TaSb₂ (space group I4/mmm), fixed HfSb₂ cell by PBEsol => e-ph resistivity at 300 K (I ∥ ab) 29.59 μΩ·cm, e-ph resistivity at 300 K (I ∥ c) 27.34 μΩ·cm, λ 0.949, mean free path l_e of conduction electrons at 300 K 3.922 nm
ordered Zr₀.₅Ti₀.₅B₂ (space group P6/mmm), SL with (m, n) = (2, 2) by PBEsol => e-ph resistivity at 300 K (I ∥ ab) 5.590 μΩ·cm, e-ph resistivity at 300 K (I ∥ c) 8.034 μΩ·cm, λ 0.125, mean free path l_e of conduction electrons at 300 K 41.08 nm
YPd₂AlGa₂ (space group P3̄m1) by r²SCAN => e-ph resistivity at 300 K (I ∥ ab) 24.78 μΩ·cm, e-ph resistivity at 300 K (I ∥ c) 42.90 μΩ·cm, λ 0.774, mean free path l_e of conduction electrons at 300 K 4.209 nm
SrLaAu₂P₂ (space group P3̄m1) by r²SCAN => e-ph resistivity at 300 K (I ∥ ab) 68.92 μΩ·cm, e-ph resistivity at 300 K (I ∥ c) 428.9 μΩ·cm, λ 0.474, mean free path l_e of conduction electrons at 300 K 3.684 nm
TaVCN (space group P3̄m1) by r²SCAN (remark: doubtful) => e-ph resistivity at 300 K (I ∥ ab) 65.86 μΩ·cm, e-ph resistivity at 300 K (I ∥ c) 139.7 μΩ·cm, λ 0.904, mean free path l_e of conduction electrons at 300 K 1.500 nm
AuCd₅ (space group P6̄2m), fixed AuAg₅ cell by PBEsol => e-ph resistivity at 300 K (I ∥ ab) 4.499 μΩ·cm, e-ph resistivity at 300 K (I ∥ c) 2.998 μΩ·cm, λ 0.174, mean free path l_e of conduction electrons at 300 K 32.81 nm
Zr₃Mo₂ (space group R3̄m), fixed Ti₃Mo₂ cell by PBEsol => e-ph resistivity at 300 K (I ∥ ab) 29.78 μΩ·cm, e-ph resistivity at 300 K (I ∥ c) 21.29 μΩ·cm, λ 0.948, mean free path l_e of conduction electrons at 300 K 2.971 nm
V₆Sn₂O (space group P3̄m1), fixed Ti₆Sn₂O cell by PBEsol (remark: doubtful) => e-ph resistivity at 300 K (I ∥ ab) 170.5 μΩ·cm, e-ph resistivity at 300 K (I ∥ c) 109.1 μΩ·cm, λ 0.565, mean free path l_e of conduction electrons at 300 K 1.761 nm
ordered Hf₂In₀.₅Ga₀.₅N (space group P6̄m2) by r²SCAN => e-ph resistivity at 300 K (I ∥ ab) 20.90 μΩ·cm, e-ph resistivity at 300 K (I ∥ c) 81.72 μΩ·cm, λ 0.344, mean free path l_e of conduction electrons at 300 K 7.762 nm
BaSrCu2Si2 (space group P-3m1), on the lattice of BaCaCu2Si2 by PBEsol => e-ph resistivity at 300 K (I ∥ ab) 19.45 μΩ·cm, e-ph resistivity at 300 K (I ∥ c) 122.0 μΩ·cm, λ 0.469, mean free path l_e of conduction electrons at 300 K 4.786 nm
Mg₃Y₃IrSi₂ (space group P6̄2m) by r²SCAN => e-ph resistivity at 300 K (I ∥ ab) 36.08 μΩ·cm, e-ph resistivity at 300 K (I ∥ c) 50.24 μΩ·cm, λ 0.285, mean free path l_e of conduction electrons at 300 K 7.092 nm
BaCuGaSn₂ (space group I4mm), fixed BaPtGaSn₂ cell by PBEsol => e-ph resistivity at 300 K (I ∥ ab) 13.14 μΩ·cm, e-ph resistivity at 300 K (I ∥ c) 30.55 μΩ·cm, λ 0.362, mean free path l_e of conduction electrons at 300 K 10.48 nm